Simulation summary

Formula & Space group & System & Method & Electronic density of states near the Fermi level (within about 0.4 eV) [states/eV per atom] \\
\hline
intermetallic Cu15In4 & P4/mmm & Pt incorporated on the Cu sublattice (site 2 of 6), 6.67% Pt substitution & PBEsol & 0.301 \\
Mo3 S7 Ta1 Te1 & P3m1 & - & HSE06 & 0.179 \\
L12 TiAl3 & Pm-3m & Pt substituting for Ti, 1 in 8 & r²SCAN+rVV10 & 0.441 \\
As1 Ni2 P1 Rh2 & P4mm & - & HSE06 & 0.104 \\